DFT results

## La2Rh3PtP4 (space group P-4m2)
DFT (r2SCAN) results
volume per atom: 17.2 Å^3/atom

## Y2NiRh (space group P4/mmm)
DFT (r2SCAN) results
volume per atom: 19.6 Å^3/atom